First-principles data

With OFR2, we obtain for Sc3Ag2Cu (P-3m1) (remark: doubtful: it includes the strain energy of another functional's geometry) an energy of formation of -0.25 eV per atom.